We ran SevenNet-l3i5+D3(BJ) (machine-learned potential) on N2 S1 Ti2 in Cmc21, No. 36 (remark: without LO-TO splitting) and found that its highest zone-center phonon is 730 cm-1.
When Mo2 Nb1 W1 in Fm-3m, No. 225 is calculated with DFT-r2SCAN, the volume is 16.2 Å³/atom.
We ran DFT-PBE on ordered PbS0.5Se0.5 in Fd-3m, No. 227 and found that its formation energy is -0.56 eV/atom.
When Pb2 Se5 Sn8 Te5 in Cm, No. 8 is calculated with DFT-r2SCAN, the shortest distance from Se to its first shell of neighbours is 2.785 Å and the longest distance from Se to its first shell of neighbours is 3.536 Å.
When Pb1 Ta2 Zn1 in Pmmm, No. 47 is calculated with PET-OMat-S (machine-learned potential), the formation energy is 0.43 eV/atom.
When YSc2GaN4 in R3m is calculated with DFT-r2SCAN, the volume is 11.7 Å³/atom.
We ran PBE+D3 on Al1 Ga1 In2 O6 in Cm, No. 8 and found that its calculated smallest direct gap is 2.089 eV.
We ran AM05 on C5 Hf1 Nb5 in Cm, No. 8 (remark: doubtful: it includes the strain energy of another functional's geometry) and found that its formation energy is -0.75 eV/atom.
We ran DFT (LDA) on Br6 Mg1 Pb1 Sn1 in P312, No. 149 and found that its calculated smallest direct gap is 1.856 eV.
When Ag2 Ba1 Sb4 Zr1 in P4mm, No. 99 is calculated with PET-OMAD-S (machine-learned potential), the volume is 25.3 Å³/atom.
When C3 Hf2 N2 Nb1 Zr2 in Imm2, No. 44 ((100) in-plane biaxial strain of -1.5%) is calculated with DFT-r2SCAN, the longest distance from N to its first shell of neighbours is 2.337 Å and the strain normal to the (100) plane is 0.860 %.
When P2 Te3 in Pnma, No. 62 is calculated with PBE+D3(BJ), the volume is 25.7 Å³/atom.